Computed values

formula & space group & case & theory & remark & E$_{vac}$ − E$_{VBM}$ [eV] & experimental value \\
\hline
Cs$_{2}$KRhF$_{6}$(110) & Fm$\bar{3}$m & 9.6 Å film & PBEsol & - & 4.47 & - \\
BiAs$_{3}$Se$_{6}$(010) & P2$_{1}$/m & 5.7 Å film & r2SCAN & - & 5.46 & - \\
CsK$_{2}$At$_{3}$(10$\bar{1}$0) & P$\bar{3}$m1 & 9.0 Å film & PBEsol & - & 4.53 & - \\
Sn2PtSe6 & P-31m & sheet, 4 layers & r2SCAN+rVV10 & - & 6.12 & - \\
CsNaMgO$_{2}$(001) & C2/c & 9.7 Å film & r2SCAN+rVV10 & - & 3.28 & - \\
MgHgO$_{2}$(001) & C2/c & 5.3 Å film & r2SCAN & - & 6.04 & - \\
PbFAt & - & Ge on the Pb site in a sheet, 1 in 8 & r2SCAN & doubtful & 6.02 & - \\
NaRaIrH$_{6}$(110) & F$\bar{4}$3m & 5.6 Å film & HSE06 & - & 5.22 & - \\
Ag2TlAsS4 & I222 & (010) surface, 16.9 Å film & HSE06 & - & 6.01 & - \\
AgIn$_{2}$Te$_{3}$I(010) & Cm & 4.4 Å film & PBEsol & - & 5.03 & - \\
zinc(II) selenide(001) & P4$_{2}$/mnm & 12.0 Å film & PBEsol & - & 5.72 & ZnSe (F-43m): ionisation energy 6.7 eV (approximate value) \\
double perovskite strontium yttrium tantalate(010) & - & 11.7 Å film & LDA & - & 5.60 & - \\
Cd$_{5}$S$_{3}$Se$_{2}$(010) & Cm & 8.4 Å film & optB88-vdW & - & 5.95 & - \\
cadmium(II) bromide & - & Zn on the Cd site in a sheet, 1 in 12 & PBEsol+D3(BJ) & - & 6.95 & - \\
K$_{5}$AuP$_{2}$(11$\bar{2}$0) & R$\bar{3}$m & 13.9 Å film & HISS+SOC & - & 2.57 & - \\
MgCd$_{2}$S$_{3}$ & - & slab cut parallel to the (10$\bar{1}$0) plane, about 10 Å thick ({211} on the underlying cubic axes), with Mn for the outermost Cd & r2SCAN & - & 5.40 & - \\